Li2TlAsS4(100) (space group I-42m), 13.2 Å thin film
functional: r2SCAN+SOC
ionization potential: 6.19 eV

Cd2ZnS2Te(010) (space group Cm), 6.2 Å thin film
functional: HSE06 hybrid DFT
ionization potential: 6.17 eV